At the PBE level, an atomically thin sheet of ordered W0.5Mo0.5Te2 (ε_biax = +1.6% in plane) (remark: doubtful: the k-points may have missed a band edge, or a crossing of bands) shows an ionization potential (IP) of 4.82 eV.

At the LDA level, Pt3TeSe5 [P31m] shows a density of states N(E) averaged over approximately EF ± 0.2 eV of 0.295 states/eV per atom.

According to PBEsol, zinc-blende aluminum nitride ((001)-plane biaxial strain: -0.8%) has an elastic strain energy of 1.211 meV per atom and a ⟨σ∥⟩ (tension positive) of -2.257 GPa.

At the PET-MAD-S 1.6 (machine-learned potential) level, Ti6GaPb [P-6m2] shows a cell volume per atom of 17.5 A^3/atom.